Simulation summary

the reaction AlH2I* → AlH2* + I* on Mo(110)
functional: harmonic transition-state theory on optB88-vdW//rev-vdW-DF2
remark: the same calculation in rev-vdW-DF2 missed its lab check on barriers; a bond is so stretched that an adsorbate may be little more than its pieces
log10 of the forward rate coefficient in s⁻¹ at 200 °C: 11.8
log10 of the forward rate coefficient in s⁻¹ at 300 °C: 11.9
log10 of the forward rate coefficient in s⁻¹ at 400 °C: 11.9